1. rhombohedral ordered InP0.8As0.2 (space group R3m, #160): LDA (remark: doubtful: it includes the strain energy of another functional's geometry) heat of formation -0.20 eV atom⁻¹
2. BiSbSeTe2 (space group C2/m), sheet, 1 layer: PBEsol+D3(BJ) heat of formation -0.11 eV atom⁻¹
3. α-magnesium dihydride (space group P42/mnm, #136), (100) face, 11.3 Å film: r2SCAN+D3(BJ) E_vac − E_VBM 6.40 eV
4. alpha-silver aluminium oxide, (11-20) face, 4.3 Å film: LDA computed direct gap E_g,dir 1.449 eV
5. rutile-type cobaltous fluoride, (001) face, 4.8 Å film: PBE+U (remark: doubtful: it includes the strain energy of another functional's geometry) surface energy per unit area 1.01 J m-2
6. trigonal TiZr2Pb2BaO9 (space group P3m1, #156): HSE computed band gap 4.00 eV
7. 3R-MoS2 (space group R3m), sheet, 1 layer: LDA conduction band minimum below the vacuum level 4.40 eV; vs measured: MoS2 (P63/mmc): electron affinity 4 eV
8. trigonal potassium sodium niobium oxide (KNa2Nb3O9) (space group P3m1, #156): AM05 electron band mass 0.80 m_0
9. rhombohedral Sb3AsSe3 (space group R3m, #160), neutral vacant As site (VAs), 28-atom cell, from the pure elements: LDA (remark: doubtful: it includes the strain energy of another functional's geometry) formation enthalpy 1.19 eV
10. NbS2 (space group P-3m1), sheet, 3 layers: PBE+D3(BJ) cleavage energy 0.65 J m-2
11. L12 InAg3, neutral O interstitial (O_{i}), 32-atom cell, In-rich: GGA-PBE formation enthalpy -0.60 eV
12. orthorhombic aluminum orthoniobate (AlNbO4) (space group Pnc2, #30), neutral antisite Nb on the Al sublattice (NbAl), 48-atom cell: r²SCAN total magnetic moment per cell 2 μ_B, largest single-site spin moment (m_max) 0.446 μ_B